DFT results

Pd3AuBi2Sb6 [R-3], (0001) slab, 7.4 Å thick by OFR2 (remark: doubtful: it includes the strain energy of another functional's geometry) → surface energy 0.9 J/m^2
Nb5Pd2 [I4/mmm], (100) surface, 4.9 Å film by PBEsol → surface energy 2.5 J/m^2
Sr2P [Fd-3m], (001) slab, 12.5 Å thick by HSE06 (remark: doubtful: it includes the strain energy of another functional's geometry) → surface energy 0.4 J/m^2
ordered Mg0.8Zn0.2Rh [P4/mmm], (110) slab, 4.3 Å thick by PET-OMAD-S (machine-learned potential) → surface energy 1.6 J/m^2